{"compound": "LiBaP", "space_group": "P63/mmc", "system": "carriers: electrons", "method": "full matrix elements in PBEsol, on HSE06's bands", "electron mobility from full matrix elements [cm²/(V s)]": 53}
{"compound": "RbInO2", "space_group": "R-3m", "system": "carriers: electrons", "method": "full matrix elements in PBEsol, on HSE06's bands", "electron mobility from full matrix elements [cm²/(V s)]": 170}
{"compound": "K3TlF4", "space_group": "R3m", "system": "carriers: electrons", "method": "full matrix elements in PBEsol, on HSE06's bands", "electron mobility from full matrix elements [cm²/(V s)]": 2}
{"compound": "NaSmSe2", "space_group": "R-3m", "method": "full matrix elements in PBEsol, on HSE06's bands", "electron mobility from full matrix elements [cm²/(V s)]": 50, "hole mobility from full matrix elements [cm²/(V s)]": 15}
{"compound": "KSmTe2", "space_group": "R-3m", "system": "carriers: both", "method": "full matrix elements in PBEsol, on HSE06's bands", "electron mobility from full matrix elements [cm²/(V s)]": 52, "hole mobility from full matrix elements [cm²/(V s)]": 40}
{"compound": "β-GaSe", "system": "carriers: electrons", "method": "full matrix elements in PBEsol, on HSE06's bands", "electron mobility from full matrix elements [cm²/(V s)]": 470}
{"compound": "CsRbSe", "space_group": "P4/nmm", "method": "full matrix elements in PBEsol, on HSE06's bands", "electron mobility from full matrix elements [cm²/(V s)]": 49}
{"compound": "CaSnO3", "space_group": "R-3", "system": "carriers: electrons", "method": "full matrix elements in PBEsol, on HSE06's bands", "electron mobility from full matrix elements [cm²/(V s)]": 150}